Calculations on an O atom (bonded to 2 In and 2 Zn; 3.03 Å from the defect) at an O vacancy holding two H (charge 0; as two H on metals; the missing O was bonded to 1 In and 3 Zn; nearest metals Zn at 1.8 Å, In at 1.8 Å, Zn at 2.2 Å, Zn at 2.7 Å and In at 3.2 Å) in indium zinc oxide (amorphous, 1 In per 2 Zn) with DFT-r2SCAN (remark: such values missed their lab check; a learned potential made the glass) yield a ¹⁷O quadrupolar coupling constant C_Q of 2.26 MHz and an asymmetry parameter of the nuclear quadrupole interaction of 0.62.

Calculations on Sb at the Σ7 (321)[-111] symmetric tilt grain boundary in bcc Mo (replacing the most tightly squeezed molybdenum atom, one solute atom for every 0.93 nm²) with DFT-r2SCAN (remark: this method missed its lab check) yield an impurity segregation energy with respect to the substitutional position in bulk Mo (negative = attractive) of -0.63 eV.

With HSE06-D3(BJ)//r2SCAN+rVV10, we obtain for the reaction O-SiMe(NMe2)2* + NH3 → O-SiMe(NH2)(NMe2)* + HNMe2 (co-reactant's ligand exchange; following O-H* + SiMe(NMe2)3 → O-SiMe(NMe2)2* + HNMe2; the grafted Si is bonded to one O of the surface) on OH-terminated α-cristobalite SiO2(101) with 4.9 OH nm⁻² as single silanols (1.63 nm² surface cell) a theoretical initial band gap Eg of the thin slab with its surface states of 4.94 eV, a vacuum-referenced highest occupied level of the unreacted slab of -5.80 eV, a slab LUMO energy relative to vacuum before the reaction step of -0.86 eV, a theoretical thin-slab band gap including surface states at the transition state of 5.44 eV, a theoretical post-reaction bandgap of the thin slab with surface states included and any volatile product desorbed of 5.76 eV and an energy of the slab's highest occupied state with respect to vacuum after reaction and desorption of any gaseous byproduct of -6.61 eV.

Calculations on an O vacancy with added 2 H near the interface of amorphous HfO2 on amorphous SiO2 (1.2 Å into the amorphous HfO2 from interface 1) with TASK (remark: one site in one model; shallow levels aren't counted; the passivant doesn't stay bonded at the defect) yield an energetically favored charge state with the Fermi level at the top of the valence band of amorphous HfO2 of 4 e and a stable charge state at the CBM of amorphous HfO2 of 0.00 e.

With collision-limit rate theory on ωB97M-V//ωB97X-D3(BJ), we obtain for the vapor-phase ligand metathesis of WH3(O)F with AlH3 giving WH4(O) and AlH2F (remark: not checked against measurements; no saddle was found, and the real rate may be far lower; the pair may be trapped as a complex) a log10 of an upper limit on the reaction probability per collision at 100 °C in the high-pressure limit of -0.6, a log10 of an upper limit on the reaction probability per collision at 200 °C in the high-pressure limit of -0.4, a log10 of an upper limit on the reaction probability per collision at 300 °C in the high-pressure limit of -0.3 and a log10 of an upper limit on the reaction probability per collision at 400 °C in the high-pressure limit of -0.2.

With r2SCAN+rVV10//rev-vdW-DF2, we obtain for the reaction COOH* → CO2* + H* on Al/Cu-terminated θ-CuAl2(101) (remark: the same calculation in rev-vdW-DF2 missed its lab check) an activation barrier relative to the adsorbed reactant of 1.04 eV.

With DFT-r2SCAN, we obtain for Ca migration by the interstitial mechanism in rhombohedral LaAlO3 (space group R-3c) (path: the lowest for long-range travel along one line, charge +2) (remark: rough, as the host's stress is far from linear; a rival form or path lies close; an unconfirmed saddle; not checked against measurements) a lowest eigenvalue of the saddle-point elastic dipole tensor relative to the orientation-averaged ground state (positive for lattice expansion) of -13.3 eV, a ΔP2 (ΔP1 ≤ ΔP2 ≤ ΔP3), principal values of the saddle-point elastic dipole minus the orientation-averaged ground-state dipole, positive = expansive of -2.3 eV and a largest eigenvalue of ΔPij = Pij(saddle) − ⟨Pij(ground state)⟩ averaged over orientations (positive for lattice expansion) of 27.2 eV.

Calculations on a single Cl adatom on Rh(111) with transition-state theory on RPBE with PBEsol's prefactor (remark: the same calculation in r2SCAN+rVV10 missed its lab check on barriers) yield a rate constant k_hop(25 °C) per path, easiest direction of 3.5e+10 s⁻¹ and a rate constant k_hop(100 °C) per path, easiest direction of 8.8e+10 s⁻¹.

With r2SCAN+rVV10//rev-vdW-DF2, we obtain for the reaction Hf(N(CH3)2)3(NH2)(Cp)* + H* → Hf(N(CH3)2)2(NH2)(Cp)* + HN(CH3)2* on Hf/N-terminated HfN(100) (remark: this method puts whole depositions too far uphill) a reaction energy for separately adsorbed reactants and products of 0.09 eV.

With DFT-r2SCAN, we obtain for W at the Σ7 (321)[-111] symmetric tilt grain boundary in fcc Cu (one solute atom per 0.96 nm²) (remark: only its sign was checked against measurements) a solute-induced change in the work of separation per solute atom in the Rice-Wang model, lowest-energy site on either fracture surface (negative = embrittling) of 0.05 eV and a ΔW_sep (solute at its lowest-energy fracture-surface site) of 0.01 J m-2.

With PBE0-D3(BJ) on r2SCAN+rVV10 geometries, we obtain for the reaction Al-O + HBr → Al-Br + H-O of one molecule with one Al-O bond in amorphous Al2SiO5 network (one site picked for a low TS, d(Al–O) = 2.09 Å, CN(attacked Al) = 5 O, CN(leaving O) = 1 Si + 2 Al, angles to the bond at O = 92°, 132°) (remark: not checked against measurements; a learned potential made the glass; the search is unsure in glasses with a metal) a relative energy ΔE of the reactant complex (free gas + empty glass = 0) of -0.62 eV.

With r2SCAN+rVV10, we obtain for the ligand transfer F* + AlCl(CH3)2 → CH3* + AlFCl(CH3), which hands CH3 to a top La atom (originally bonded to 9 F; already with 2 CH3 in place of as many F) on LaF3(0001) (surface unit cell of 1.33 nm²) (remark: this method missed its lab check on barriers; a higher saddle may lie on the way) an intrinsic activation energy (relative to the adsorbed reactant) of 2.08 eV, a ΔETS (relative to the separated reactants) of 0.20 eV and a reverse activation barrier relative to the adsorbed products of 1.19 eV.

Calculations on a carbon-on-nitrogen substitution complexed with a sulfur-on-nitrogen substitution (C_N–S_N) in c-BN (Cs geometry, charge q = 0) with PBEsol at r2SCAN's lattice yield an average C–B bond length over 4 bonds to the defect C of 1.554 Å.

With LAK on r2SCAN geometries, we obtain for a Ga atom (bonded to 4 O; 3.45 Å from the defect) at interstitial H (charge +1; as a hydroxyl; nearest metals Zn at 2.3 Å, Zn at 2.4 Å, Zn at 2.8 Å, Zn at 2.9 Å and In at 2.9 Å) in amorphous In-Ga-Zn oxide (In:Ga:Zn = 1:3:6) (remark: such values missed their lab check; a learned potential made the glass; the sign means little, as η is near 1) a ⁷¹Ga quadrupole coupling C_Q (eQV_zz/h) of 19.6 MHz.

Calculations on the reaction AlMe3 → AlMe2* + Me* (dissociative adsorption) on bare Ta(110) surface (surface cell area 1.23 nm²) with r2SCAN+rVV10 yield a transition-state interatomic distance of the Al–C bond broken in the reaction of 2.23 Å and a lower bound on the TS imaginary frequency of 131 cm⁻¹.

With DFT-r2SCAN, we obtain for a lanthanum-on-hafnium substitution complexed with a sulfur-on-oxygen substitution (La_Hf–S_O) in monoclinic HfO2 (space group P21/c, monoclinic) (defect charge +1, O site with CN = 3, host d(O–Hf) = 2.04–2.14 Å) a Bader charge of one O atom 4.1 Å from the defect center of -1.28 e, a Bader charge of one Hf atom 4.3 Å from the defect center of 2.64 e, a Bader charge of one O atom 4.3 Å from the defect center of -1.34 e, a Bader charge of one O atom 4.5 Å from the defect center of -1.33 e and a Bader charge of one O atom 5.1 Å from the defect center of -1.34 e.

Calculations on an In atom (bonded to 6 O; 2.60 Å from the defect) at interstitial H (charge +1; as a hydroxyl; nearest metals In at 2.5 Å, In at 2.6 Å, In at 2.8 Å, In at 2.9 Å and Ga at 3.1 Å) in amorphous 2:3:1 indium-gallium-zinc oxide with HSE06 on r2SCAN geometries (remark: such values missed their lab check, which had only other elements; a learned potential made the glass) yield a ¹¹⁵In nuclear quadrupole coupling constant (C_Q) of 165 MHz.

Calculations on a Ga atom (bonded to 4 O; 3.52 Å from the defect) at an O vacancy (charge 0; the missing O was bonded to 2 Ga and 1 Zn; nearest metals Ga at 1.4 Å, Ga at 1.7 Å, Zn at 2.1 Å, Ga at 3.5 Å and Ga at 3.8 Å) in amorphous Ga-Zn oxide (Ga:Zn = 2:1) with LAK on r2SCAN geometries (remark: such values missed their lab check; a learned potential made the glass) yield a ⁷¹Ga quadrupole coupling C_Q (eQV_zz/h) of 15.7 MHz.

With DFT-r2SCAN, we obtain for Bi on Ta's site in Ta4N3 (space group I4/mmm) (vacancy-ordered rock-salt structure, the lowest of the inequivalent sites) (remark: not checked against measurements; the ideal crystal is unstable in this method) a solution energy of Bi relative to bulk Bi and bulk Ta of 5.76 eV.

Calculations on Mg on C's site next to N on C's site in C (space group Fd-3m) (charge -1, atom: N with 3 C at 1.48 Å and 1 Mg at 1.81 Å, part of the defect) with HSE06 ΔSCF on r2SCAN geometries (remark: such values missed their lab check; one k-point can split like atoms by about 0.3 eV) yield a N 1s core-level binding energy shift relative to substitutional N on the C site in charge state +1 of -3.89 eV.

With LDA on r2SCAN+rVV10 geometries, we obtain for a free-standing (100) film of 8 cation layers cut from anatase (I41/amd) TiO2 (2×1 cell, with 4 NH3 taken up on each face per 72 Å² cell) (remark: not checked against measurements) a specific surface energy (mean of both faces, relative to the crystal and free NH3 at 0 K) of -0.02 J m-2 and an E_ads per NH3 on the clean slab (negative if exothermic) of -1.036 eV.

Calculations on cation-deficient wurtzite Al0.75Sc0.25N with 2.08% of cation sites vacant to compensate Zr on 6.25% of cation sites ((0001) layer, -1% biaxial strain, one quasi-random Al32Sc12Zr3N48 structure, lowest polarization-inversion path found with no constraint on the path, 48 formula units) with r2SCAN+rVV10 (remark: not checked against measurements) yield a polarization switching barrier of 64.5 meV per formula unit.

Calculations on the etch step (*NH)2(*O)SiF + HF(g) + H2O(g) → (*NH)(*O)SiF2 + *NH2 + H2O(g) (HF breaking the Si-N back bond, with H2O as the proton's relay) on amorphous Si2N2O terminated with 1.7 NH2, 3.4 OH and 3.4 NH groups per nm² (Si site with initial bond lengths Si–F 1.59 Å, Si–O 1.64 Å, Si–N 1.69 and 1.71 Å, 1.71 Å bond cleaved, 1.18 nm² cell) with transition-state theory on RPBE//r2SCAN+rVV10 (remark: r2SCAN+rVV10 missed its lab check on barriers; a higher saddle may lie on the way; a proton is already shared or passed in the adsorbed state; its edge-sharing tetrahedra may be unusually reactive; one patch of a glass that a learned potential made; one site of one small amorphous model; the surface is metastable, as it has a lower form) yield a log10 of the elementary-step rate constant in s⁻¹ from the adsorbed state at T = 25 °C of -13.9, a log10 of the elementary-step rate constant in s⁻¹ from the adsorbed state at T = 250 °C of -2.9 and a log10 of the elementary-step rate constant in s⁻¹ from the adsorbed state at T = 600 °C of 2.8.

With HSE06//r2SCAN+rVV10, we obtain for surface-hydroxylated m-ZrO2(001) having 7.5 bridging hydroxyls (OH) per nm² and then taking up 1.9 HF/nm² (surface unit cell of 1.07 nm²) a valence band maximum of the slab's upper half relative to vacuum of -7.70 eV and a local LUMO energy in the slab's upper half (vacuum level as zero) of -2.29 eV.